{"compound": "α-cristobalite SiO2(101) with 4.9 single silanols per nm²", "system": "C atom (in C9H22O4V; bonded to 3 H and C; one of 6 alike) of the adsorbed product of the step O-H* + VO(OiPr)3 → O-V(OH)(OiPr)3*, coverage 0.61 per nm²", "method": "r²SCAN ΔSCF on r²SCAN+rVV10 geometries", "remark": "its lab check passed, but had no case like this; the product may have lower forms", "core-level C 1s binding energy (from the vacuum level of the adsorbate-free surface, calibrated to one measured line) [eV]": 290.35}
{"compound": "OH-terminated m-HfO2(-111) (terminal OH: 2.3 nm⁻², bridging OH: 2.3 nm⁻²)", "system": "C atom (in C8H19HfO3; bonded to O and 3 C; one of 2 alike) of the adsorbed product of the step O-Hf(OtBu)3* + H2O → O-Hf(OH)(OtBu)2* + tBuOH (earlier: Hf(OtBu)4 binds at O-H and loses OtBu as tBuOH), surface coverage 0.76 nm⁻²", "method": "PBEsol ΔSCF on r²SCAN+rVV10 geometries", "remark": "its lab check passed, but had no case like this; the product may have lower forms", "core-level C 1s binding energy (from the vacuum level of the adsorbate-free surface, calibrated to one measured line) [eV]": 292.00}
{"compound": "β-Si3N4(0001) with 6.0 NH2 and 6.0 NH per nm²", "system": "C atom (in a molecule with no bond to the surface; bonded to H and 2 C; one of 4 alike) of intact adsorbed benzotriazole, coverage 0.67 per nm²", "method": "r²SCAN ΔSCF on r²SCAN+rVV10 geometries", "remark": "its lab check passed, but had no case like this", "core-level C 1s binding energy (from the vacuum level of the adsorbate-free surface, calibrated to one measured line) [eV]": 289.09}